DFT results

orthorhombic BeY2Si2 (Amm2, no. 38); r²SCAN; magnetization M: 0.04 μB per atom
monoclinic RhAl2Se5 (Pm, no. 6); r²SCAN+rVV10; magnetization M: 0.00 μB per atom
monoclinic BeMg2O3 (Pm, no. 6); r²SCAN; theoretical density: 3.42 g cm⁻³; signed distance to the hull of all other phases (positive above): 38 meV atom⁻¹; crystal binding energy relative to isolated atoms: 5.56 eV atom⁻¹
cubic SrK2Si4 (P2_13, no. 198); r²SCAN; theoretical density: 2.22 g cm⁻³; signed distance to the hull of all other phases (positive above): 24 meV atom⁻¹; crystal binding energy relative to isolated atoms: 3.41 eV atom⁻¹
RuTeS (P213); r²SCAN+rVV10; theoretical density: 7.88 g cm⁻³; signed distance to the hull of all other phases (positive above): 64 meV atom⁻¹; crystal binding energy relative to isolated atoms: 4.60 eV atom⁻¹
triclinic IrI2Br2 (P-1, no. 2); r²SCAN+rVV10; enthalpy of formation: -0.25 eV atom⁻¹
hexagonal Sn4GaSb (P6_3mc, no. 186); r²SCAN+rVV10; theoretical density: 5.62 g cm⁻³; signed distance to the hull of all other phases (positive above): 52 meV atom⁻¹; crystal binding energy relative to isolated atoms: 3.30 eV atom⁻¹; density of states at the Fermi level: 0.03 per eV per atom
CaCr2Bi2 (I4/mmm); r²SCAN; magnetization M: 0.06 μB per atom
orthorhombic VBeCsS3 (Cmcm, no. 63); HSE; cell volume per atom: 22.2 Å3/atom
monoclinic Ba2C (P2_1/c, no. 14); r²SCAN; theoretical density: 4.41 g cm⁻³; crystal binding energy relative to isolated atoms: 3.33 eV atom⁻¹; density of states at the Fermi level: 0.222 per eV per atom
orthorhombic Zn3La3Si2 (Cmcm, no. 63); r²SCAN; theoretical density: 5.78 g cm⁻³; signed distance to the hull of all other phases (positive above): 41 meV atom⁻¹; crystal binding energy relative to isolated atoms: 3.79 eV atom⁻¹; density of states at the Fermi level: 0.52 per eV per atom
BaYBO4 (C2/m); the learned potential PET-MAD, at its own relaxed structure and not DFT's; MLIP-relaxed volume: 14.26 Å3/atom; formation energy from a machine learning potential at its own optimized geometries: -3.232 eV atom⁻¹; formation energy with respect to competing phases, with relaxations and energies from the same ML interatomic potential: 127 meV atom⁻¹
(100) orthorhombic BiAuRb2 surface (Cmcm, no. 63); r²SCAN+rVV10; surface energy per unit area: 0.24 J/m²
tetragonal RuNiZnO4 (P4_122, no. 91); r²SCAN+U; cell volume per atom: 10.7 Å3/atom
Sc6MnNi (P21/m); r²SCAN; enthalpy of formation: -0.13 eV atom⁻¹
(001) tetragonal Zn2Mn surface (I4/mmm, no. 139); r²SCAN; work function Φ: 3.93 eV
Ca3RuCu2 (P-1); r²SCAN (remark: the magnetic order is undecided); magnetization M: 0.13 μB per atom
(001) tetragonal Cu4RbCsF12 surface (I-4m2, no. 119); r²SCAN+rVV10; surface energy per unit area: 0.66 J/m²
hexagonal Ga2Sr (P6/mmm, no. 191); r²SCAN; enthalpy of formation: -0.60 eV atom⁻¹
tetragonal Ga2CoCr5 (P4/mmm, no. 123), double counting: fixed, bands: pbesol, kelvin: 600; PBEsol+DMFT at 600 K with a fixed double counting; magnetic-ion PDOS normalized to the total DOS at the poorer DMFT gap edge (0 when the gap is absent or determined by a wide band): 0.00 %
tetragonal FeF4 (I4_1/amd, no. 141); r²SCAN; theoretical density: 3.17 g cm⁻³; signed distance to the hull of all other phases (positive above): 106 meV atom⁻¹; crystal binding energy relative to isolated atoms: 3.72 eV atom⁻¹
monoclinic Ti2Mg2Se5 (P2_1/m, no. 11); r²SCAN+rVV10 (remark: the magnetic order is undecided); site magnetic moment (max.): 0.92 μ_B; μ0M: 0.12 T; Fermi-level spin polarization magnitude: 100 %; E(lowest non-FM order) − E(FM): 1 meV per magnetic atom
(221) cubic Fe3GeH surface (Pm-3m, no. 221); r²SCAN; work function Φ: 4.45 eV
Mn3Co2Si (Fd-3m), (111) surface; r²SCAN; surface energy per unit area: 2.06 J/m²